r²SCAN predicts that the hafnium vanadium oxide HfV3O8 (Pmmm) (remark: doubtful: it includes the strain energy of another functional's geometry) has a formation energy from the elements of -2.87 eV atom⁻¹.
LDA predicts that a sheet of hafnium zirconium titanium sulfide Hf2ZrTiS8 (C2/m) (2 layers thick) has a hole effective mass (harmonic mean over directions) of 0.205 m_0.
WC gives a (111) film of Ni-Ti compound NiTi2 (approx. thickness 10 Å, W instead of the outermost Ti) a work function φ of 4.79 eV.
r²SCAN gives the (100) face of lithium lanthanum vanadium oxide LiLaVO4 (P4/nmm) (5.7 Å slab) a theoretical band gap of 0.00 eV.
PET-OMat-S+D3(BJ) (machine-learned potential) predicts that a Hg(Ga) center (next to 1 Ga and 3 Se) in Ga2SeS (P-6m2) (1/16 substitution) has an energy of substitution of 1.51 eV.
GGA-PBEsol predicts that a neutral Vac(Co) center in B2 CoAl (Pm-3m) (32-atom supercell) has a DOS near E_F (about ±0.4 eV) of 0.445 states/eV per atom.
GGA-PBEsol gives the (110) surface of Heusler LuCu2In (Fm-3m) (4.6 Å film) a work function φ of 3.73 eV.
HSE gives the (11-20) face of SiC (R-3m) (13.9 Å slab) (remark: doubtful: the step to a band edge, which was taken from another method's bands, may not hold here) a theoretical direct band gap of 0.211 eV. When bulk SiC (cubic, F-43m) is measured, the smallest direct gap is 6.0 eV (300 K).
MACE-MPA-0 (machine-learned potential) gives a Mo(Nb) center in tantalum niobium carbide TaNbC2 (R-3m) (1/7 substitution) an energy of substitution of 1.13 eV.
GGA-PBEsol predicts that the aluminum tantalum niobium oxide Al2TaNbO8 (Cm) has an electron band mass of 1.43 m_0.
GGA-PBE gives In5GaPSb4As (Cm) a formation energy from the elements of -0.14 eV atom⁻¹.
GGA-PBE gives the (10-10) face of L11 NiCu (4.4 Å slab) a ⟨d_NN⟩ of 2.409 Å, a vertical distance between the film's topmost and bottommost nuclei of 3.430 Å and a smallest interatomic separation of 2.368 Å.
LDA predicts that the (010) face of cesium lead bromide CsPbBr3 (Pnma) (9.0 Å slab) has a ⟨d_NN⟩ of 2.932 Å, a vertical distance between the film's topmost and bottommost nuclei of 6.875 Å and a smallest interatomic separation of 2.744 Å.
SevenNet-0 (machine-learned potential) predicts that the (11-20) face of cobalt nickel silicide CoNiSi4 (R-3m) (3.8 Å slab) has a γ_surf of 1.07 J/m².
GGA-PBEsol gives La2OS2 (Pnma) a theoretical direct band gap of 1.985 eV.
LDA predicts that a (10-10) film of AuAgSn2 (about 7 Å thick) has a work function φ of 4.47 eV.
PET-OMAD-S+D3(BJ) (machine-learned potential) predicts that a neutral Hg(i) center in ZnHgSeTe (R3m) (vs. pure elements, 28 atoms/cell) has a ΔE_f of 1.46 eV.
LDA gives Sn substituting for Sb in a sheet of InSbSe2Te (25% Sn) (remark: doubtful) a net μ_spin per cell of 0.000 μB and a highest spin magnetic moment among all atomic sites of 0.000 μB.
r²SCAN predicts that a sheet of Al4TeSeS2 (remark: doubtful) has a CBM depth below vacuum of 3.78 eV.
GGA-PBEsol predicts that the hafnium molybdenum oxide HfMoO5 (Pmc21) has a compression modulus of 23 GPa.
LDA predicts that 2H-VS2 (P63/mmc) (remark: doubtful) has an atomic volume of 15.9 Å³ per atom.
GGA-PBEsol predicts that the (010) face of platinum nickel silicide PtNiSi2 (Pmc21) (17.3 Å slab) has a ⟨d_NN⟩ of 2.315 Å, a vertical distance between the film's topmost and bottommost nuclei of 16.02 Å and a smallest interatomic separation of 2.261 Å.
r²SCAN gives GeSi3 (C2/m) a theoretical direct band gap of 1.101 eV.
r²SCAN gives a Ti(Sc) center (site 1 of 2) in scandium indium aluminum nitride Sc2InAlN4 (P2/m) (biaxially strained by -0.5% in the ordered crystal's own (001) plane, 1 out of 8) (remark: doubtful: it includes the strain energy of another functional's geometry) an energy of substitution of 0.97 eV.
GGA-PBEsol predicts that the (11-20) face of wurtzite AgBr (17.4 Å slab) has an ionization energy of 6.07 eV. When AgBr (Fm-3m) is measured, the ionisation energy is 6 eV (p-type).
GGA-PBE predicts that a W(Mo) center (next to 6 Te) in MoSeTe (P-6m2) (1/8 substitution) (remark: doubtful: it includes the strain energy of another functional's geometry) has an energy of substitution of 0.61 eV.
GGA-PBEsol predicts that the (110) face of Sc-Zn-Pb compound Sc2ZnPb (P4/mmm) (4.9 Å slab) has a γ_surf of 0.98 J/m².
HSE06@PBE gives the (100) face of matlockite-type SrFBr (8.4 Å slab) a theoretical direct band gap of 5.449 eV.
PET-OMat-S (machine-learned potential) gives the gallium indium nitride Ga2InN3 (P21/m) an atomic volume of 13.0 Å³ per atom.
GGA-PBEsol gives the (001) face of orthorhombic PtSi (Pnma) (5.9 Å slab) a DOS near E_F (about ±0.2 eV) of 0.528 states/eV per atom.
GGA-PBEsol predicts that the (110) face of yttrium scandium indium nitride Y2ScInN4 (P4mm) (4.7 Å slab) has a γ_surf of 1.00 J/m².
MACE-MPA-0 (machine-learned potential) gives a neutral Cu(i) center in cubic InN (in the indium-rich limit, using a cell of 32 atoms) a ΔE_f of 2.49 eV.